HSE06 with spin-orbit coupling where it matters, at 300 K run on Mg4Te3Se (P-4m2) finished: electron density-of-states effective mass (HSE06) = 0.22 m_0
HSE06 with spin-orbit coupling where it matters, at 300 K run on AlGeTe3 (P-31m) finished: electron density-of-states effective mass (HSE06) = 0.49 m_0
HSE06 with spin-orbit coupling where it matters, at 300 K run on GeSi7 (R3m) finished: electron density-of-states effective mass (HSE06) = 1.10 m_0
HSE06 with spin-orbit coupling where it matters, at 300 K run on Be2Sn2AsP3 (C2) finished: electron density-of-states effective mass (HSE06) = 0.81 m_0